According to HSE06-D3(BJ)//r²SCAN+rVV10, the reaction Hf* + 4 F* + Hhfac(g) → Hf vacancy + HfF3(hfac)(g) + HF(g) at a top Hf atom (originally bonded to 6 F) on a-HfF4 (in-plane supercell area: 1.39 nm2) (remark: r2SCAN+rVV10 missed its lab check on which materials etch; one site of one small amorphous model) has an overall reaction energy, normalised to the number of atoms removed of 2.61 eV.
According to rev-vdW-DF2//r²SCAN+rVV10, the reaction Ga* + 3 F* + 2 N2H4(g) → Ga vacancy + GaF3(N2H4)2(g) at a top Ga atom (originally bonded to 3 F and 2 O) on fluorinated β-Ga2O3(010), θ(F) = 11.6 nm⁻² (in-plane supercell area: 1.37 nm2) (remark: not checked against measurements; the surface is metastable, as it has a lower form) has an overall reaction energy, normalised to the number of atoms removed of 1.42 eV.
According to rev-vdW-DF2//r²SCAN+rVV10, the reaction Hf* + 4 F* + 2 Si(CH3)3(OCH3)(g) → Hf vacancy + HfF2(OCH3)2(g) + 2 SiF(CH3)3(g) at a top Hf atom (originally bonded to already come out onto the surface, 6.3 Å from its site, and has 6 F) on fluorinated monoclinic HfO2(-111), with 18.3 F per nm² (in a rebuilt form of the surface, 1.31 nm² cell) (remark: r2SCAN+rVV10 missed its lab check on which materials etch; the surface has many rebuilt forms, and lower ones may exist; the surface is metastable, as it has a lower form) has an overall reaction energy, normalised to the number of atoms removed of 1.99 eV.
At the HSE06-D3(BJ)//r²SCAN+rVV10 level, the etch reaction LaCl3(s) + HI(g) → LaCl2I(g) + HCl(g) of bulk LaCl3 [P63/m] (remark: only r2SCAN+rVV10 has a lab check's verdict) shows an overall reaction energy, normalised to the number of atoms removed of 3.64 eV.
According to RPBE//r²SCAN+rVV10, the reaction Zn* + 2 HCl(g) + NMe3(g) → Zn vacancy holding 2 H + ZnCl2(NMe3)(g) at a top Zn atom (originally bonded to 3 O) on bare wurtzite ZnO(10-10) (1.34 nm² cell) (remark: not checked against measurements) has an overall reaction energy, normalised to the number of atoms removed of -2.19 eV.
According to HSE06-D3(BJ)//r²SCAN+rVV10, the etch reaction CuI(s) + TMEDA(g) → CuI(TMEDA)(g) (TMEDA = tetramethylethylenediamine) of crystalline CuI [F-43m] (remark: only r2SCAN+rVV10 has a lab check's verdict) has an overall reaction energy, normalised to the number of atoms removed of 0.79 eV.
According to HSE06-D3(BJ)//r²SCAN+rVV10, the reaction Ca* + 2 F* + Sn(acac)2(g) → Ca vacancy + CaF(acac)(g) + SnF(acac)(g) at a top Ca atom (originally bonded to 7 F) on (111) surface of CaF2 (in-plane supercell area: 1.52 nm2) (remark: r2SCAN+rVV10 missed its lab check on which materials etch) has an overall reaction energy, normalised to the number of atoms removed of 5.56 eV.
At the rev-vdW-DF2//r²SCAN+rVV10 level, the reaction Zr* + 4 F* + PMe3(g) → Zr vacancy + ZrF4(PMe3)(g) at a top Zr atom (originally bonded to 6 F) on β-ZrF4 (100) facet (in-plane supercell area: 1.54 nm2) (remark: not checked against measurements) shows an overall reaction energy, normalised to the number of atoms removed of 1.77 eV.
At the RPBE//r²SCAN+rVV10 level, the reaction Ni* + 2 Cl* + CH4(g) → NiCl(CH3)(g) + HCl(g) at the added Ni atom (originally bonded to 4 Cl) on NiCl2(10-14) plus one NiCl2 unit (in-plane supercell area: 1.44 nm2) (remark: r2SCAN+rVV10 missed its lab check on which materials etch; its electronic state is in doubt) shows an overall reaction energy, normalised to the number of atoms removed of 2.02 eV.
At the rev-vdW-DF2//r²SCAN+rVV10 level, the etch reaction SnO2(s) + 4 HCOOH(g) → Sn(HCOO)4(g) + 2 H2O(g) of bulk SnO2 [P42/mnm] (remark: only r2SCAN+rVV10 has a lab check's verdict) shows an overall reaction energy, normalised to the number of atoms removed of 0.22 eV.
According to RPBE//r²SCAN+rVV10, the etch reaction AlF3(s) + 2 Hhfac(g) → AlF(hfac)2(g) + 2 HF(g) of crystalline AlF3 [R-3c] (remark: only r2SCAN+rVV10 has a lab check's verdict) has an overall reaction energy, normalised to the number of atoms removed of 1.35 eV.
According to RPBE//r²SCAN+rVV10, the reaction Mg* + 2 Hacnac(g) → Mg vacancy holding 2 H + Mg(acnac)2(g) (acnac = 4-iminopent-2-en-2-olate) at a top Mg atom (originally bonded to 5 O) on (100)-oriented MgO with a clean surface (in-plane supercell area: 1.41 nm2) (remark: r2SCAN+rVV10 missed its lab check on which materials etch) has an overall reaction energy, normalised to the number of atoms removed of 0.56 eV.
At the ωB97M-V//r²SCAN+rVV10 level, the reaction Sc* + 3 F* + 3 Al(CH3)3(g) → Sc vacancy + Sc(CH3)3(g) + 3 AlF(CH3)2(g) at a top Sc atom (originally bonded to 5 F) on fivefold site of ScF3(100) (in-plane supercell area: 1.62 nm2) (remark: r2SCAN+rVV10 missed its lab check on which materials etch; the vacancy's form may be peculiar to r2SCAN+rVV10) shows an overall reaction energy, normalised to the number of atoms removed of 7.03 eV.
According to ωB97M-V//r²SCAN+rVV10, the reaction Zr* + 4 F* + 2 C2H6(g) → ZrF2(C2H5)2(g) + 2 HF(g) at the added Zr atom (originally bonded to 6 F) on β-phase ZrF4(100) with a single added ZrF4 unit (in-plane supercell area: 1.54 nm2) (remark: r2SCAN+rVV10 missed its lab check on which materials etch) has an overall reaction energy, normalised to the number of atoms removed of 6.97 eV.
At the ωB97M-V//r²SCAN+rVV10 level, the reaction Al* + 3 F* + 2 SiI4(g) → Al vacancy + AlFI2(g) + 2 SiFI3(g) at a top Al atom (originally bonded to 4 F and 2 O) on a-AlOF (on a reconstructed surface, cell area 1.39 nm²) (remark: r2SCAN+rVV10 missed its lab check on which materials etch; one site of one small amorphous model) shows an overall reaction energy, normalised to the number of atoms removed of 4.90 eV.
According to rev-vdW-DF2//r²SCAN+rVV10, the reaction Zr* + 4 F* + TMEDA(g) → Zr vacancy + ZrF4(TMEDA)(g) (TMEDA = tetramethylethylenediamine) at a top Zr atom (originally bonded to already come out onto the surface, 6.4 Å from its site, and has 6 F) on fluorinated monoclinic ZrO2(-111), with 18.0 F per nm² (in a rebuilt form of the surface, 1.33 nm² cell) (remark: not checked against measurements; the surface has many rebuilt forms, and lower ones may exist; the surface is metastable, as it has a lower form) has an overall reaction energy, normalised to the number of atoms removed of 0.25 eV.